At the DFT-r2SCAN level, Mg2Nb2O7 (space group C2/m) shows a high-frequency dielectric constant of 3.51, a refractive index n of 1.87, a Δn of 0.128, a normal-incidence reflectivity from ε∞ of 0.093, an electronic polarizability αe of 16.2 Å³ per formula unit and a highest polar longitudinal optical phonon frequency of 1011 cm^-1.

At the r²SCAN and r²SCAN+rVV10 level, Ba3Al2As4 (space group Pnma) shows a high-frequency dielectric constant of 8.52, an ionic permittivity of 9.24, a refractive index n of 2.92, a Δn of 0.100, a normal-incidence reflectivity from ε∞ of 0.240 and an electronic polarizability αe of 44.5 Å³ per formula unit.

At the r²SCAN and HSE06 level, Sr2GdRuO6 (space group I4/m) (remark: has imaginary modes) shows a high-frequency dielectric constant of 4.93, a refractive index n of 2.22, a Δn of 0.013, a normal-incidence reflectivity from ε∞ of 0.144, an electronic polarizability αe of 18.9 Å³ per formula unit and a highest polar longitudinal optical phonon frequency of 754 cm^-1.

According to DFT-r2SCAN, Pb2O(CO3) (space group P2_12_12_1) has a high-frequency dielectric constant of 4.08, an ionic permittivity of 13.8, a refractive index n of 2.02, a Δn of 0.172, a normal-incidence reflectivity from ε∞ of 0.114 and an electronic polarizability αe of 13.6 Å³ per formula unit.

According to PBEsol+U, Ba3ZnIrO6 (space group C2/c) has a high-frequency dielectric constant of 6.09, an ionic permittivity of 12.0, a refractive index n of 2.47, a Δn of 0.436, a normal-incidence reflectivity from ε∞ of 0.179 and an electronic polarizability αe of 25.0 Å³ per formula unit.

At the r²SCAN and r²SCAN+rVV10 level, Ba2ZnS3 (space group Pnma) shows a high-frequency dielectric constant of 5.01, an ionic permittivity of 7.01, a refractive index n of 2.24, a Δn of 0.038, a normal-incidence reflectivity from ε∞ of 0.146 and an electronic polarizability αe of 21.7 Å³ per formula unit.

At the DFT-r2SCAN level, BaPtF6 (space group R-3) shows a high-frequency dielectric constant of 2.73, an ionic permittivity of 4.64, a refractive index n of 1.65, a Δn of 0.074, a normal-incidence reflectivity from ε∞ of 0.061 and an electronic polarizability αe of 9.94 Å³ per formula unit.

According to DFT-r2SCAN, monazite NdPO4 has a high-frequency dielectric constant of 3.31, an ionic permittivity of 7.49, a refractive index n of 1.82, a Δn of 0.069, a normal-incidence reflectivity from ε∞ of 0.084 and an electronic polarizability αe of 7.65 Å³ per formula unit. As measured, it has a refractive index of 1.86 (monazite, at 589 nm, greatest principal value, natural mineral).

At the DFT-r2SCAN level, double perovskite Ca2InSbO6 shows a high-frequency dielectric constant of 3.90, an ionic permittivity of 12.0, a refractive index n of 1.97, a Δn of 0.014, a normal-incidence reflectivity from ε∞ of 0.107 and an electronic polarizability αe of 14.6 Å³ per formula unit.

According to r²SCAN and r²SCAN+rVV10, Ba2ZnP2 (space group Ibam) has a high-frequency dielectric constant of 8.44, an ionic permittivity of 11.8, a refractive index n of 2.91, a Δn of 0.339, a normal-incidence reflectivity from ε∞ of 0.238 and an electronic polarizability αe of 24.0 Å³ per formula unit.

According to DFT-r2SCAN, Li2TeO4 (space group P4_122) has a high-frequency dielectric constant of 3.16, an ionic permittivity of 5.49, a refractive index n of 1.78, a Δn of 0.031, a normal-incidence reflectivity from ε∞ of 0.078 and an electronic polarizability αe of 7.55 Å³ per formula unit.

According to DFT-HSE06, Ba3Sn2O7 (space group I4/mmm) has a high-frequency dielectric constant of 3.93, a refractive index n of 1.98, a Δn of 0.011, a normal-incidence reflectivity from ε∞ of 0.109 and an electronic polarizability αe of 21.9 Å³ per formula unit.